Computed values

[DFT (r2SCAN)] O at the Σ3 symmetric tilt boundary with (112) boundary plane and [1-10] tilt axis in fcc Rh, most stable interstitial site, one solute atom per 0.71 nm² (remark: this method missed its lab check): energy change on moving the solute from an interstitial site in bulk Rh to the segregation site = -1.00 eV
[RPBE] H at the coincidence interface of Rh(111) with TiN(001), one solute atom per 1.00 nm², matched at 16:11 surface cells, rotated by 4.3°, TiN strained by 2.4% and -0.8% (remark: not checked against measurements; an idealized interface, with no sites tried inside the TiN): segregation energy from interstitial solution in bulk rhodium to the energetically most favourable site (negative if bound) = -0.23 eV